With LAK on r²SCAN geometries, we obtain for a Ga atom (bonded to 4 O; 3.62 Å from the defect) at an O vacancy holding one H (charge -1; as H on metal; the missing O was bonded to 2 In, 1 Ga and 1 Zn; nearest metals Zn at 1.8 Å, Ga at 1.9 Å, In at 2.0 Å, In at 2.6 Å and In at 3.8 Å) in low-density amorphous InGaZnO4 (5.24 g/cm³) (remark: such values missed their lab check; a learned potential made the glass; it may ionize in a larger cell; metals trap two of the electrons, and in HSE06 such forms are almost never as stable as charge +1) a ⁷¹Ga C_Q of 32.4 MHz.